First-principles data

HfO2, tetragonal, S.G. P42/nmc, cation sites 6.25% Al and 6.25% Nb, clamped to the polar phase's (001) plane at 0% biaxial strain, in its own lowest orientation, one quasi-random Hf28Al2Nb2O64 cell by r2SCAN+rVV10 (remark: the tetragonal cell is distorted, and is tetragonal only on average) → mean bond length around O 2.081 Å